First-principles data

According to DFT (r2SCAN), Mg5SSe4 in Immm (+2.4% uniaxial strain along [010]) has a longest Se–X distance (X = first-shell neighbor) of 2.773 Å and an avg. transverse strain ε$_{T}$ of -0.521 %.
At the MACE-MPA-0 (machine-learned potential) level, NbTa$_{2}$AsP$_{2}$ in Amm2 (uniaxially strained by -3% along [001], zero transverse strain) shows a strain energy per atom of 15.38 meV/atom and a uniaxial tensile stress (negative in compression) of -10.81 GPa.